The reaction Sn(HCOO)2* + 2 F* → Sn vacancy + SnF2(HCOO)2(g) at a top Sn atom (originally bonded to 6 F) on (001) SnF4 surface (surface unit cell of 1.65 nm²) was studied in ωB97M-V//r2SCAN+rVV10 (remark: not checked against measurements), where its etch product desorption energy equals 3.77 eV. Sn on Ga's site next to interstitial H in zinc-blende GaAs in F-43m (charge 0, atom: Sn with 1 H at 1.83 Å and 4 As at 2.59 to 2.83 Å, part of the defect) was studied in r2SCAN ΔSCF (remark: such values missed their lab check, which had only other elements; one k-point can split like atoms by about 0.3 eV), where its Sn 3d core-level binding energy shift relative to substitutional Sn on the Ga site in charge state +1 equals -0.74 eV, its initial-state contribution to the Sn 3d core-level shift relative to substitutional Sn on the Ga site in charge state +1 equals -0.78 eV and its Sn 3d XPS shift due to final-state effects (referenced to tin substituting for gallium in the +1 charge state) equals 0.04 eV. Within PBEsol ΔSCF on r2SCAN+rVV10 geometries, an O atom (bonded to P of the surface; accepting an H bond from O) of reacted H2O2 (split into O (on P) and H2O (on In)) on clean (110) surface of InP (at a coverage of 0.68/nm²) (remark: not checked against measurements; other products may be lower) is found to have an O 1s core-level shift with respect to O bound to H and another O in gaseous H2O2 of -6.14 eV. Within r2SCAN+rVV10, the band of the O-H stretch of OH bonded to Si (2 modes per cell) at the reacting site before the step O-H* + O-Ru(C5H5)* → (O)2Ru* + CpH (earlier: RuCp2 binds at O-H and loses Cp as CpH) on a-SiO2 surface at a coverage of 4.1 OH/nm² (1.5 nm² supercell) (remark: not checked against measurements; one small patch, and a learned potential made the glass) is found to have an infrared intensity per cell for polarization perpendicular to the surface of 43 km/mol. Reacted BuPO3H2 (split into C4H10O2P (on W) and OH (on W)) on clean W(110) (at a coverage of 0.67/nm²) was studied in r2SCAN on r2SCAN+rVV10 geometries (remark: other products may be lower), where its Φ_(surface+adsorbate) equals 4.05 eV. N diffusion in bulk Cu was studied in r²SCAN (remark: this method missed its lab check), where its N interstitial migration energy barrier equals 1.08 eV. Within r2SCAN+rVV10, Ge,Ce co-doped antipolar orthorhombic Pbca Hf0.5Zr0.5O2 with 6.25% Ge and 6.25% Ce on the cation sites (0 GPa, Hf14Zr14Ge2Ce2O64 quasirandom supercell, single configuration) is found to have a cell volume per cation of 33.39 Å^3. aqueous-phase Si–H scission of SiH2(OH)-H by the HF2⁻ ion (1 M etchant, 3 more waters treated explicitly, associative channel) was studied in ωB97M-V/SMD//B3LYP-D4 (remark: this method missed its lab check; the change with temperature is unreliable), where its Gibbs free energy barrier at 80 °C (largest rise from the reactants or any preceding minimum) equals 63.6 kJ/mol and its log10 of the Eyring rate constant per bond (s⁻¹) at 80 °C and 1 M etchant equals 3.5. the reaction NH3* → NH2* + H* on Rh(211) precovered with 5.6 Cl per nm² (1.07 nm² cell) was studied in optB88-vdW//rev-vdW-DF2 (remark: the same calculation in rev-vdW-DF2 missed its lab check on clean surfaces' barriers; the barrier may be too high, as the path starts above the reactants' lowest state; the layer rearranges into a higher form than its reference, and a lower one may exist; any barrier to entering the layer is left out), where its transition-state energy referenced to the vapor-phase reactant equals 0.31 eV. one W adatom at the triangular-microfaceted B step of the Al(111) surface was studied in r2SCAN+rVV10 (remark: this method missed its lab check on metal adatoms; the adatom is metastable, as it's lower once it enters or rearranges the surface; the adatom is partly embedded, or the surface buckles under it), where its energy change on adsorbing a free atom at the step's foot (negative if bound) equals -5.529 eV. Within PBEsol on r2SCAN geometries, Os replacing Ir in AlIr in #221 (remark: not checked against measurements) is found to have a solution energy of Os relative to bulk Os and bulk Ir of 0.43 eV. Within HSE06 ΔSCF on r2SCAN geometries, C on B's site next to a vacancy of N in h-BN in P63/mmc (at the measured lattice, charge 0, atom: N with 1 C at 1.38 Å and 2 B at 1.46 to 1.47 Å, 1.4 Å from the defect) (remark: such values missed their lab check) is found to have a ΔBE(N 1s) vs. defect-free bulk of 0.70 eV. Sn on Se's site in rock-salt PbSe in Fm-3m was studied in r2SCAN+rVV10 with HSE06 band edges (remark: a lower state may be missing; a charge may not be stable; unreliable, as a larger cell changes the relaxation energy greatly; this method missed its lab check on levels), where its relaxation energy for electron capture in charge state -1 equals 0.12 eV. Within PBEsol on HSE06 geometries, a complex of Ta replacing Zr and Y replacing Zr in monoclinic zirconium oxide (charge +1, spin 1/2, about C1 symmetry, nucleus: Zr with 7 O at 2.03 to 2.34 Å, 2.17 Å from the atom with the most spin) (remark: the isotropic part lacks core polarization) is found to have a ⁹¹Zr anisotropic hyperfine coupling constant b (A∥ = a + 2b) of 0.31 MHz. The reaction N-WCl4* + N2H4 → N-WCl3(NHNH2)* + HCl (co-reactant's ligand exchange; following N-H* + WCl5 → N-WCl4* + HCl; the grafted W is bonded to one N of the surface; one surface proton has also moved) on β-Si3N4(0001) bearing 6.0 NH2 groups and 6.0 NH groups per nm² (surface cell area 1.50 nm²) was studied in rev-vdW-DF2//r2SCAN+rVV10 (remark: not checked against measurements), where its pre-reaction adsorption energy, negative when bound equals -0.98 eV, its reaction energy from separated reactants to separated products equals 0.56 eV, its reaction energy at the most stable site found, from separated reactants to separated products equals 0.31 eV, its product-complex energy relative to the separated reactants (products adsorbed, not yet desorbed) equals 0.14 eV and its desorption energy of the gaseous product equals 0.42 eV. Within LAK on r2SCAN geometries, an O atom (bonded to 2 In and 2 Zn; 3.61 Å from the defect) at an O vacancy with one H 4.0 Å away (charge +1; as H on metal; the missing O was bonded to 1 In and 2 Zn; the metals nearest to the vacant site are Zn at 1.8 Å, In at 2.2 Å, Zn at 2.3 Å, In at 2.8 Å and Ga at 3.1 Å) in a-InGaZnO4 cooled at a rate of 270 × 10¹² K/s (remark: such values missed their lab check; a learned potential made the glass; includes a lasting rearrangement of the glass; the sign means little, as η is near 1) is found to have a ¹⁷O quadrupolar coupling constant C_Q of 4.00 MHz.